DFT results

| compound | case | theory | remark | q_Bader(attacked Se) [e] | Bader charge of the leaving selenium [e] |
|---|---|---|---|---|---|
| amorphous phase of GeSe2 | reaction Se-Se + H2S → Se-SH + H-Se of one molecule with one Se-Se bond, at one 2.35 Å bond picked as typical, with the attacked Se bonded to 1 Se and 1 Ge, and the leaving Se to 1 Se and 1 Ge at an angle of 94° to the bond, before the molecule comes | r²SCAN+rVV10 | a learned potential made the glass | -0.22 | -0.22 |